Relaxed structures from a DFT study of interstitial H near the interface of HfO2 on In-terminated InP(001)

They can include metastable forms and reference structures, such as a clean host or a free molecule. Learned potentials proposed many of the starting structures, and made any amorphous part.

A periodic cell (H3Hf40In48O91P40, charge -1), relaxed in HSE06:
222
Lattice="11.8136 0 0 0 11.8136 0 -0.8021 0.7051 27.9106" pbc="T T T"
O 1.336 1.611 0.231
In 9.123 5.543 0.2
In 11.696 8.813 0.29
In 5.246 9.318 0.287
In 8.652 11.745 0.607
In 11.52 3.09 0.796
In 2.728 0.144 1.185
P 7.147 4.479 1.539
P 10.085 7.393 1.632
P 4.025 7.537 1.641
P 1.33 4.793 1.692
H 9.821 10.345 1.769
P 4.314 1.911 1.898
P 6.799 10.528 1.878
P 1.064 10.35 2.026
P 9.955 1.59 2.052
In 8.712 9.206 2.941
In 5.703 6.11 3.031
In 11.562 6.029 3.235
In 8.449 3.145 3.328
In 2.659 3.329 3.268
In 5.554 0.224 3.419
In 2.669 8.901 3.35
In 11.444 0.109 3.46
P 7.173 7.603 4.54
P 1.232 1.688 4.711
P 10.008 4.611 4.732
P 4.229 4.728 4.695
P 1.139 7.504 4.809
P 4.074 10.485 4.806
P 7.063 1.66 4.862
P 9.973 10.434 4.854
In 8.503 6.116 6.142
In 5.667 8.967 6.12
In 2.611 0.185 6.245
In 11.504 3.113 6.178
In 5.573 3.193 6.229
In 2.697 6.087 6.224
In 11.495 9.004 6.273
In 8.557 11.961 6.283
P 10.062 1.629 7.713
P 4.101 1.69 7.682
P 1.167 4.608 7.65
P 7.072 4.636 7.705
P 9.999 7.515 7.69
P 4.153 7.58 7.694
P 7.078 10.444 7.689
P 1.147 10.516 7.729
In 8.558 3.119 9.132
In 2.613 3.158 9.146
In 11.504 6.07 9.142
In 5.598 11.979 9.067
In 5.581 6.087 9.195
In 2.636 9.029 9.167
In 8.567 8.991 9.182
In 11.494 11.959 9.237
P 7.078 1.595 10.574
P 1.157 1.703 10.648
P 10.039 4.583 10.603
P 4.133 10.55 10.571
P 4.023 4.654 10.667
P 7.097 7.527 10.67
P 1.13 7.56 10.651
P 10.072 10.397 10.71
In 5.533 3.076 11.956
In 5.596 9.073 12.025
In 2.675 12.034 12.026
In -0.254 3.236 12.135
In 8.578 6.001 12.118
In 8.535 11.891 12.053
In 2.517 6.115 12.217
In -0.327 8.893 12.305
P 9.998 1.662 13.422
P 6.986 4.503 13.436
P 4.106 7.699 13.532
P 1.309 10.53 13.511
P 4.159 1.643 13.584
P 7.043 10.473 13.58
P 9.99 7.319 13.749
P 0.964 4.758 13.777
In 11.348 11.848 14.702
In 8.311 2.878 14.835
In 2.841 3.428 14.757
In 5.616 6.119 14.785
In 8.408 8.874 15.006
In 2.982 9.385 15.073
In 5.768 12.099 15.055
O 10.182 10.171 15.181
O 3.993 5.066 15.605
In 11.014 5.998 15.792
O 7.201 1.493 15.922
O 9.479 4.289 15.873
O 7.068 7.161 15.884
O 4.472 10.637 16.016
H 2.16 8.909 16.501
O -0.398 7.929 16.742
O 2.521 3.069 16.804
O -0.214 11.819 16.758
O 0.958 5.641 17.137
Hf 10.713 9.854 17.062
O 8.609 9.036 17.153
Hf 3.12 5.104 17.439
O 5.056 1.15 17.625
O 6.997 3.611 17.715
Hf 8.928 4.07 17.778
O 6.81 11.237 17.797
O 9.097 2.03 17.911
O 10.266 5.729 17.892
O 2.997 7.104 17.867
Hf 7.185 7.407 17.87
O -0.06 2.806 17.964
Hf 4.831 10.856 17.961
Hf 7.089 1.515 18.163
Hf 0.978 7.545 18.235
Hf 3.395 2.017 18.261
O 5.814 8.811 18.265
O 0.607 9.54 18.331
O 9.751 11.109 18.331
Hf 10.91 1.068 18.395
O 4.394 3.861 18.359
O 5.479 6.323 18.399
O 2.929 11.785 18.43
Hf 0.073 4.537 18.803
O 7.854 5.6 18.911
Hf 8.092 10.18 19.052
O 2.043 4.824 19.211
Hf 4.245 7.668 19.441
O 8.502 7.971 19.398
Hf 5.989 4.564 19.451
O 3.981 9.778 19.544
O 9.924 4.151 19.598
O 0.436 11.879 19.619
Hf 1.868 10.437 19.692
O 6.286 2.583 19.855
O -0.218 6.834 19.858
O 7.703 12.271 19.904
Hf 9.518 6.312 19.995
O 2.134 8.183 19.956
O 3.08 2.465 20.173
O 10.39 1.481 20.518
O 4.137 5.623 20.523
O 6.792 9.802 20.64
O 9.468 10.137 20.628
O 4.993 12.112 20.694
O 0.308 4.05 20.785
Hf 2.313 4.292 21.179
Hf 10.946 11.46 21.267
Hf 6.75 1.409 21.425
O 4.84 8.001 21.393
O 0.541 9.889 21.351
Hf 10.233 3.285 21.476
O 6.493 5.014 21.476
Hf 4.976 10.223 21.458
O 2.83 11.085 21.51
O 9.309 5.23 21.721
Hf 1.008 7.793 21.743
Hf 3.38 1.256 21.791
O 8.233 2.756 22.037
Hf 8.193 9.899 22.162
O 1.977 2.674 22.331
Hf 5.006 6.128 22.347
O 1.819 5.969 22.371
O 5.007 2.097 22.552
O 8.182 7.992 22.558
O 6.697 11.393 22.6
O 0.425 12.256 22.617
O 9.691 11.157 22.863
O -0.444 7.732 22.963
O 2.31 8.762 22.981
O 3.923 4.522 23.08
O -0.612 3.349 23.231
Hf 7.864 4.63 23.169
Hf 1.609 10.68 23.283
O 4.652 10.18 23.448
O 2.704 0.732 23.763
Hf 0.753 2.053 23.927
O 6.509 6.051 23.865
O 4.016 6.786 24.14
O 6.567 3.294 24.345
O 9.082 5.96 24.335
O 8.001 9.86 24.323
Hf 4.625 3.019 24.443
Hf 2.205 5.669 24.427
O -0.061 10.025 24.355
Hf 8.026 7.753 24.534
O 8.974 3.474 24.568
Hf 6.241 10.955 24.643
O 2.187 3.586 24.696
O 10.873 0.867 24.776
O 0.163 5.9 24.828
O 5.971 8.42 24.812
Hf 3.746 8.797 24.801
Hf 9.858 10.807 24.849
O 5.179 0.923 24.945
Hf -0.122 8.046 24.94
O 7.968 12.166 25.029
O 2.464 10.36 25.125
Hf 10.415 4.677 25.228
O 1.952 7.603 25.273
O 9.785 8.583 25.403
Hf 7.853 2.192 25.638
Hf 5.481 6.534 25.732
O -0.072 3.217 25.849
Hf 3.372 12.088 25.795
O 1.429 1.225 25.924
O 4.952 4.601 25.98
O 4.831 10.443 26.128
O 3.7 2.384 26.429
O 7.335 6.836 26.418
Hf -0.619 1.191 26.67
Hf 1.84 3.271 26.68
O 2.206 5.237 26.683
O 4.146 7.746 26.654
O 10.555 11.087 26.845
O 9.441 2.045 26.936
O 0.229 8.223 27.085
O 9.802 5.02 27.167
O 6.727 2.269 27.298
H 7.9 11.223 27.271
In 2.02 7.176 27.507
In 5.137 3.449 27.84
O 3.078 11.589 27.754

A periodic cell (H2Hf40In48O91P40), relaxed in r2SCAN:
221
Lattice="11.8136 0 0 0 11.8136 0 -0.8021 0.7051 27.9106" pbc="T T T"
H 7.293 8 0.095
In 5.779 8.939 0.145
In 9.136 5.647 0.167
O 1.287 1.664 0.27
In 11.766 8.783 0.287
In 8.716 0.635 0.71
In 11.687 3.296 0.809
In 2.839 0.085 1.055
P 7.169 4.562 1.512
P 4.103 7.658 1.617
P 1.458 4.976 1.737
P 10.09 7.505 1.669
P 7.175 10.693 1.651
P 4.314 1.951 1.826
P 1.098 10.409 1.961
P 10.184 1.894 2.243
In 5.668 6.151 2.982
In 8.576 9.102 3.093
In 5.771 0.313 3.239
In 2.725 3.389 3.264
In 11.634 6.178 3.263
In 2.754 8.993 3.312
In 8.465 3.348 3.396
In 11.598 0.188 3.482
P 7.113 7.601 4.583
P 1.323 1.773 4.736
P 4.28 4.776 4.707
P 10.027 10.484 4.743
P 4.225 10.612 4.672
P 7.121 1.752 4.837
P 10.084 4.76 4.765
P 1.231 7.63 4.815
In 5.672 9.074 6.135
In 8.615 0.204 6.225
In 2.752 0.253 6.208
In 11.549 3.19 6.188
In 5.626 3.254 6.244
In 2.746 6.152 6.224
In 8.569 6.213 6.201
In 11.55 9.102 6.257
P 10.106 1.676 7.686
P 4.17 1.755 7.702
P 1.213 4.681 7.654
P 7.122 4.706 7.713
P 10.061 7.631 7.706
P 4.191 7.651 7.696
P 7.139 10.519 7.668
P 1.228 10.607 7.687
In 8.6 3.162 9.13
In 5.66 12.032 9.086
In 2.652 3.217 9.155
In 11.544 6.139 9.153
In 5.62 6.152 9.209
In 2.661 9.091 9.172
In 8.601 9.072 9.208
In -0.26 12.022 9.226
P 7.128 1.648 10.594
P 10.072 4.636 10.596
P 4.173 10.6 10.571
P 1.196 1.761 10.656
P 4.062 4.711 10.677
P 1.165 7.623 10.665
P 7.131 7.59 10.683
P 10.122 10.469 10.717
In 5.561 3.117 11.973
In 2.707 12.075 12.037
In -0.23 3.289 12.146
In 8.599 6.04 12.126
In 5.614 9.119 12.052
In 8.577 11.94 12.088
In 2.544 6.162 12.236
In -0.308 8.943 12.33
P 10.036 1.715 13.457
P 7.01 4.543 13.459
P 1.335 10.574 13.526
P 4.186 1.676 13.602
P 4.126 7.737 13.563
P 7.064 10.519 13.602
P 0.978 4.809 13.792
P 10.009 7.351 13.757
In 11.382 11.888 14.736
In 2.842 3.449 14.76
In 5.619 6.138 14.819
In 8.325 2.909 14.86
In 8.414 8.893 15.016
In 2.968 9.398 15.108
In 5.768 12.117 15.099
O 10.198 10.203 15.191
O 3.988 5.085 15.632
In 11.008 6.01 15.811
O 7.229 1.504 15.947
O 9.501 4.325 15.91
O 7.099 7.175 15.901
O 4.467 10.641 16.043
H 2.132 8.944 16.538
O 2.498 3.078 16.81
O -0.405 7.939 16.757
O -0.182 11.826 16.8
Hf 10.71 9.866 17.074
O 0.931 5.636 17.165
O 8.614 9.049 17.17
Hf 3.103 5.106 17.458
O 5.041 1.164 17.619
O 6.978 3.629 17.703
Hf 8.909 4.097 17.805
O 6.802 11.245 17.787
O 9.101 2.055 17.932
O 2.967 7.112 17.872
Hf 7.178 7.405 17.887
O -0.025 2.803 18.007
O 10.243 5.766 17.955
Hf 4.819 10.867 17.983
Hf 7.092 1.524 18.155
Hf 3.365 2.013 18.262
Hf 0.952 7.54 18.268
O 5.81 8.812 18.28
O 9.734 11.136 18.327
Hf 10.914 1.075 18.421
O 4.368 3.849 18.373
O 5.453 6.31 18.366
O 0.577 9.538 18.373
O 2.909 11.78 18.449
Hf 0.049 4.541 18.834
O 7.825 5.604 18.959
Hf 8.089 10.186 19.034
O 2.018 4.841 19.245
Hf 4.231 7.657 19.433
O 8.491 7.983 19.412
Hf 5.964 4.556 19.452
O 9.905 4.132 19.617
O 3.962 9.766 19.552
Hf 1.852 10.427 19.712
O 0.436 11.888 19.659
O 6.283 2.577 19.849
O -0.235 6.854 19.923
O 7.703 12.261 19.9
Hf 9.491 6.328 20.041
O 2.125 8.173 19.983
O 3.057 2.466 20.186
O 10.375 1.473 20.544
O 4.129 5.618 20.505
O 6.793 9.801 20.639
O 9.49 10.14 20.617
O 4.976 12.089 20.667
O 0.278 4.053 20.828
Hf 2.287 4.275 21.205
Hf 10.942 11.457 21.299
Hf 6.731 1.378 21.407
O 4.847 7.984 21.39
O 0.518 9.877 21.383
Hf 4.965 10.203 21.437
Hf 10.217 3.27 21.49
O 6.461 4.952 21.485
O 2.804 11.07 21.537
O 9.264 5.184 21.734
Hf 0.966 7.778 21.745
Hf 3.332 1.233 21.79
O 8.214 2.7 22.079
Hf 8.214 9.865 22.13
O 1.915 2.643 22.344
Hf 4.984 6.108 22.325
O 1.789 5.963 22.392
O 4.97 2.047 22.548
O 8.244 7.935 22.482
O 6.721 11.388 22.612
O 0.415 12.237 22.679
O 9.674 11.168 22.89
O -0.488 7.699 22.979
O 2.283 8.749 23.007
O 3.857 4.493 23.053
Hf 7.825 4.561 23.168
O 11.137 3.327 23.294
Hf 1.607 10.667 23.327
O 4.618 10.162 23.414
O 2.736 0.77 23.823
O 6.51 6.041 23.822
Hf 0.718 2.027 23.976
O 4.011 6.774 24.104
O 6.47 3.28 24.297
O 9.085 5.873 24.287
O 8.038 9.783 24.264
Hf 4.52 2.958 24.4
Hf 2.203 5.635 24.429
O -0.068 9.982 24.394
Hf 8.053 7.685 24.467
Hf 6.262 10.838 24.608
O 8.877 3.371 24.682
O 2.131 3.547 24.712
O 10.846 0.832 24.844
O 0.155 5.835 24.837
O 6.001 8.416 24.765
Hf 3.716 8.781 24.77
Hf -0.131 7.981 24.948
Hf 9.852 10.743 24.874
O 5.321 0.916 25.018
Hf 10.387 4.608 25.204
O 2.457 10.347 25.157
O 1.947 7.554 25.275
O 7.942 11.957 25.299
O 9.776 8.503 25.429
Hf 7.633 2.081 25.559
Hf 5.495 6.526 25.679
O -0.13 3.14 25.879
O 4.858 4.623 25.895
Hf 3.45 12.032 25.874
O 4.839 10.377 26.036
O 1.415 1.132 26.059
O 7.373 6.721 26.319
O 3.691 2.361 26.392
O 4.146 7.716 26.619
Hf -0.683 1.165 26.738
Hf 1.817 3.219 26.708
O 2.189 5.182 26.746
O 10.449 11.053 26.9
O 9.246 1.85 27.006
O 0.252 8.185 27.088
O 9.839 5.054 27.164
O 6.68 2.458 27.294
In 2.072 7.169 27.531
In 5.02 3.604 27.797
O 3.347 11.545 27.803

A periodic cell (H5Hf80In96O182P80, charge +1), relaxed in HSE06:
443
Lattice="11.8136 11.8136 0 -11.8136 11.8136 0 -0.8021 0.7051 27.9106" pbc="T T T"
In -2.729 5.688 0.177
In -6.54 9.334 0.247
In 5.344 9.346 0.248
H -2.262 10.52 0.181
O 1.359 13.447 0.216
In -2.666 17.415 0.187
O 1.439 1.46 0.265
In -0.076 8.842 0.265
In -0.028 20.622 0.276
In -0.17 3.278 0.556
In -3.083 11.984 0.653
In 8.679 12.414 0.683
In -0.263 14.931 0.767
In 2.762 11.987 1.142
In -9.021 11.934 1.2
P -4.598 16.306 1.546
P 7.169 16.36 1.529
P 1.431 4.878 1.642
P 4.116 7.607 1.618
P 7.192 10.584 1.639
P 4.049 19.387 1.617
P -1.735 7.523 1.656
P 1.353 16.636 1.674
P -1.692 19.291 1.653
P -4.874 10.539 1.799
P -7.419 13.708 1.888
P 4.353 13.751 1.862
P 1.103 10.383 1.999
P 1.11 22.149 2.033
P -1.591 1.865 2.134
P -1.775 13.504 2.159
In 5.712 6.086 2.991
In 5.666 17.908 3.008
In -3.303 9.011 3.121
In 8.614 9.004 3.121
In 2.716 3.345 3.212
In -0.192 6.111 3.184
In 5.76 12.06 3.242
In -0.204 17.876 3.238
In -3.299 3.295 3.35
In 2.74 8.951 3.321
In 2.671 15.155 3.25
In -6.158 12.02 3.381
In -3.337 15.025 3.39
In 2.711 20.708 3.369
In -0.281 11.956 3.471
In 11.578 11.977 3.453
P -4.735 7.526 4.625
P 7.116 7.548 4.591
P 1.313 1.736 4.709
P -1.722 4.717 4.732
P 4.258 4.734 4.669
P -1.833 10.421 4.731
P 10.014 10.461 4.725
P 4.222 10.556 4.67
P 1.287 13.522 4.719
P -1.753 16.477 4.748
P 4.235 16.537 4.686
P 1.212 7.55 4.767
P -7.687 10.511 4.77
P 7.149 13.514 4.784
P 1.183 19.325 4.817
P -4.713 13.482 4.855
In 5.671 9.029 6.135
In -0.263 3.155 6.162
In -3.249 6.136 6.195
In 2.735 6.108 6.199
In -6.168 9.008 6.174
In -0.286 9.033 6.208
In -9.134 12.024 6.237
In -3.212 11.953 6.238
In 2.726 12.017 6.186
In 8.607 11.981 6.22
In -0.273 14.944 6.182
In -6.213 15.014 6.215
In 5.621 15.008 6.187
In -3.248 17.941 6.188
In 2.724 17.899 6.238
In -0.288 20.856 6.226
P 1.208 4.64 7.633
P 1.207 10.541 7.643
P -1.761 7.573 7.678
P 4.179 7.605 7.67
P -4.691 10.465 7.674
P 7.134 10.48 7.653
P -1.719 13.436 7.676
P -7.673 13.527 7.682
P 4.161 13.521 7.658
P 10.103 13.456 7.661
P 1.195 16.43 7.654
P 7.104 16.45 7.683
P -4.717 16.461 7.688
P -1.772 19.388 7.676
P 4.162 19.399 7.706
P 1.175 22.36 7.685
In 2.64 3.182 9.14
In -0.275 6.096 9.129
In 2.651 9.051 9.139
In -6.175 11.997 9.062
In 5.645 11.996 9.057
In -3.226 14.93 9.105
In 8.594 14.932 9.108
In 2.654 14.977 9.134
In -0.285 17.908 9.132
In 5.61 6.109 9.18
In -3.212 9.017 9.185
In -0.26 11.967 9.192
In 5.616 17.907 9.187
In -3.218 20.837 9.181
In 2.64 20.865 9.156
In -0.286 23.796 9.213
P -7.661 10.566 10.544
P 4.158 10.562 10.538
P -1.747 4.597 10.569
P 4.051 4.681 10.649
P 1.158 7.585 10.633
P -4.701 13.425 10.563
P 7.115 13.424 10.561
P -10.636 13.538 10.629
P 1.188 13.523 10.623
P -1.757 16.408 10.571
P 4.053 16.482 10.65
P -4.69 19.361 10.649
P 1.143 19.398 10.638
P -4.685 7.54 10.651
P -1.689 10.422 10.683
P -1.709 22.241 10.693
In -6.256 14.908 11.935
In 5.563 14.903 11.939
In -6.201 9.084 11.999
In 5.608 9.082 12.006
In -3.232 11.908 12.032
In 8.564 11.909 12.048
In -9.121 12.048 12.006
In 2.7 12.039 12.008
In -0.238 3.254 12.121
In -3.209 6.007 12.099
In -0.233 15.061 12.106
In -3.22 17.819 12.098
In 2.536 6.132 12.203
In 2.535 17.946 12.193
In -0.302 8.907 12.294
In -0.314 20.725 12.297
P -1.787 13.493 13.415
P 10.013 13.501 13.42
P -4.81 16.328 13.426
P 7.01 16.332 13.422
P -7.694 7.715 13.508
P 4.122 7.708 13.519
P -10.494 10.548 13.493
P -4.736 10.48 13.542
P 1.33 10.54 13.499
P 7.06 10.481 13.557
P -7.634 13.471 13.556
P 4.179 13.47 13.556
P -1.799 7.324 13.732
P 0.972 16.595 13.744
P -1.816 19.143 13.732
P 0.977 4.779 13.761
In -0.445 11.854 14.695
In -8.963 15.244 14.732
In 2.851 15.258 14.712
In -0.456 23.673 14.688
In -3.485 14.699 14.822
In 8.32 14.707 14.834
In -6.199 17.928 14.777
In 5.624 17.944 14.761
In -3.394 8.873 14.985
In -8.823 9.397 15.047
In -6.017 12.104 15.004
In 5.78 12.106 15.021
In -3.406 20.689 14.994
In 2.989 9.387 15.06
O -1.615 10.173 15.164
O -1.629 21.995 15.164
O 3.984 5.076 15.609
O 3.997 16.895 15.58
In -0.813 5.998 15.79
In -0.814 17.822 15.777
O -2.334 4.313 15.889
O -4.737 7.167 15.87
O -4.608 13.317 15.91
O 7.196 13.321 15.914
O -2.333 16.119 15.877
O -4.75 18.958 15.896
O -7.325 10.657 15.974
O 4.473 10.658 15.989
H 2.195 8.914 16.507
H 2.184 20.765 16.495
O -0.41 7.923 16.743
O -0.414 19.752 16.728
O -0.232 23.653 16.749
O -0.21 11.822 16.754
O -9.309 14.873 16.784
O 2.513 14.899 16.761
Hf -1.103 9.856 17.047
Hf -1.114 21.679 17.046
O 0.918 5.63 17.148
O -3.208 9.042 17.14
O 0.934 17.459 17.115
O -3.219 20.868 17.142
Hf 3.069 5.085 17.419
Hf 3.107 16.922 17.401
O -6.763 12.971 17.629
O 5.036 12.973 17.62
O -4.839 15.431 17.715
O 6.977 15.438 17.704
Hf -2.905 4.084 17.788
O -5.009 11.241 17.783
O 6.792 11.245 17.781
Hf -2.91 15.902 17.775
O 2.976 18.925 17.834
O -1.576 5.747 17.935
O 2.971 7.08 17.877
Hf -4.639 7.413 17.852
Hf -6.989 10.864 17.917
Hf 4.813 10.863 17.932
O -2.717 13.863 17.902
O 9.078 13.856 17.905
O -1.564 17.563 17.906
Hf -4.654 19.217 17.874
O -0.084 2.829 17.969
O -0.024 14.605 17.969
Hf -4.728 13.335 18.142
Hf 7.072 13.338 18.138
Hf 0.953 7.537 18.244
O -6.018 8.814 18.239
O 5.777 8.814 18.235
Hf -8.431 13.831 18.248
Hf 3.363 13.835 18.223
Hf 0.962 19.367 18.215
O 0.598 9.534 18.327
O -2.073 11.118 18.306
O 9.738 11.121 18.326
O 4.37 15.676 18.337
O 0.593 21.365 18.311
Hf -0.921 1.084 18.375
O -6.351 6.326 18.368
O -8.899 11.789 18.397
O 2.915 11.783 18.421
Hf -0.91 12.884 18.383
O -7.45 15.687 18.355
O -6.343 18.149 18.468
Hf 0.03 4.546 18.829
Hf 0.063 16.348 18.778
O -3.987 5.609 18.921
O -3.979 17.41 18.928
Hf -3.721 10.19 19.027
Hf 8.079 10.187 19.018
O 2.003 4.815 19.217
O 2.029 16.662 19.185
Hf -7.585 7.68 19.394
Hf 4.224 7.69 19.428
O -3.33 7.984 19.39
Hf 5.962 16.379 19.427
O -3.327 19.79 19.379
O -7.839 9.795 19.518
O 3.972 9.782 19.539
Hf -5.853 16.363 19.468
O -1.928 4.143 19.622
O -11.401 11.894 19.607
O 0.427 11.875 19.617
O -1.892 15.959 19.583
Hf 1.852 10.433 19.678
Hf -9.961 10.456 19.658
O 6.284 14.402 19.847
O -0.236 6.839 19.885
O -4.105 12.276 19.888
O 7.693 12.266 19.889
O -5.535 14.39 19.851
O -0.225 18.681 19.866
O 2.127 20.015 19.93
Hf -2.33 6.325 20.009
O 2.122 8.184 19.958
Hf -2.308 18.135 19.981
O 3.058 14.284 20.14
O -8.756 14.267 20.169
O -1.448 1.498 20.529
O -1.418 13.296 20.515
O 4.126 17.443 20.494
O 4.105 5.504 20.593
O -5.024 9.827 20.632
O 6.775 9.795 20.623
O -2.33 10.153 20.609
O -2.35 21.934 20.605
O -6.816 12.121 20.709
O 4.988 12.103 20.691
O 0.266 4.049 20.825
O 0.306 15.874 20.764
Hf 2.306 16.118 21.144
Hf 2.28 4.284 21.169
Hf -0.905 23.273 21.23
Hf -0.858 11.467 21.268
O 0.52 21.708 21.33
O -6.978 8.011 21.352
O 4.818 7.954 21.383
O 0.539 9.887 21.359
Hf -6.858 10.219 21.416
Hf 4.959 10.214 21.439
Hf -5.049 13.216 21.409
Hf 6.736 13.205 21.395
Hf -1.61 3.292 21.5
O -9.009 11.109 21.475
O 2.821 11.081 21.504
Hf -1.572 15.102 21.454
O -5.34 16.801 21.511
O 6.469 16.822 21.473
O -2.544 5.21 21.738
Hf 0.994 7.791 21.744
Hf 3.358 13.065 21.747
O -2.512 17.035 21.71
Hf 0.966 19.61 21.689
Hf -8.419 13.078 21.784
O -3.571 14.564 22.04
Hf -3.609 9.91 22.129
Hf 8.191 9.873 22.122
O 8.206 14.548 22.081
O -9.848 14.483 22.337
O 1.981 14.5 22.314
O 1.798 17.8 22.339
Hf 4.992 17.971 22.303
O 1.833 5.966 22.377
Hf -6.844 17.905 22.366
O -3.604 7.994 22.512
O -6.793 13.934 22.55
O 4.975 13.912 22.524
O -3.63 19.77 22.509
O -5.085 11.415 22.622
O 6.703 11.38 22.603
O -11.434 12.238 22.597
O 0.451 12.262 22.627
O -2.131 11.197 22.855
O 9.663 11.178 22.852
O -0.468 19.56 22.942
O -0.446 7.712 22.978
O 2.299 8.757 22.997
O 3.886 16.372 23.046
O 2.283 20.578 22.953
Hf -3.934 16.427 23.148
Hf -4.012 4.612 23.16
Hf -10.22 10.671 23.235
O -0.598 15.18 23.211
Hf 1.627 10.68 23.285
O -7.918 16.308 23.262
O -0.71 3.359 23.357
O -7.211 10.211 23.401
O 4.613 10.172 23.425
O -9.14 12.54 23.739
O -5.322 6.099 23.835
O 2.771 12.592 23.766
Hf -11.091 13.809 23.871
Hf 0.754 13.888 23.9
O -5.302 17.85 23.876
O 4.011 18.64 24.092
O 4.02 6.789 24.155
O -2.785 5.937 24.31
O 8.033 9.819 24.256
O -3.778 9.857 24.275
O -0.056 10.021 24.326
O 6.459 15.14 24.292
O -2.727 17.757 24.317
O -0.078 21.858 24.349
Hf 2.167 5.663 24.445
Hf 4.516 14.831 24.359
O -5.173 15.046 24.366
Hf 2.205 17.505 24.373
Hf -3.783 7.764 24.487
Hf -7.087 14.8 24.456
Hf -3.775 19.542 24.486
Hf 6.25 10.845 24.61
Hf -5.578 10.881 24.611
O -2.798 15.261 24.574
O -2.967 3.428 24.685
O 1.799 3.639 24.717
O 2.188 15.42 24.666
O -5.843 8.515 24.753
O 5.988 8.462 24.788
Hf -8.104 8.826 24.756
Hf 3.726 8.791 24.794
Hf -1.935 10.798 24.828
O -0.989 12.72 24.763
O 10.795 12.73 24.823
O 0.169 17.72 24.801
Hf -1.969 22.608 24.836
O 0.118 5.914 24.867
O -6.636 12.703 24.93
Hf -0.122 19.865 24.903
Hf -0.123 8.043 24.951
O 5.294 12.747 24.979
O -9.386 10.376 25.102
O 2.47 10.383 25.131
Hf -1.463 4.68 25.173
O 7.918 11.996 25.25
Hf -1.387 16.503 25.218
O 1.949 19.421 25.242
O 1.947 7.6 25.285
O -3.862 12.039 25.288
O -2.03 8.575 25.403
O -2.024 20.38 25.391
Hf 7.625 13.924 25.545
Hf -3.889 13.961 25.649
Hf -6.347 6.579 25.675
Hf -8.452 12.098 25.745
Hf -6.323 18.34 25.721
Hf 3.427 12.103 25.776
O -10.502 13.109 25.839
O -0.065 15.038 25.834
O 1.438 13.032 25.909
O 4.899 16.486 25.948
O -6.738 16.395 26.045
O -7.014 10.448 26.094
O 4.833 10.438 26.102
O -8.166 14.227 26.317
O -0.345 3.37 26.351
O -4.52 6.936 26.386
O 3.699 14.216 26.366
O -4.472 18.701 26.413
O -7.677 7.782 26.613
O 4.166 7.752 26.645
Hf -0.582 13.001 26.644
Hf -0.702 1.2 26.719
Hf 1.786 3.263 26.678
O 2.289 5.221 26.668
Hf 1.841 15.099 26.652
O 2.205 17.055 26.688
O -1.136 11.07 26.777
O -1.329 22.893 26.883
H 7.487 9.255 27.036
O 9.193 13.622 26.99
O -2.343 13.875 26.999
O -2.124 5.176 27.129
O 0.251 8.219 27.105
O 0.255 20.03 27.064
O -2.001 16.872 27.164
H 7.602 9.948 27.294
O -5.05 14.054 27.305
O 6.648 14.233 27.291
In 2.055 7.17 27.511
In 2.053 19 27.476
O -8.702 11.617 27.716
O 3.195 11.643 27.765
In 5.035 15.426 27.8
In -6.648 15.275 27.858
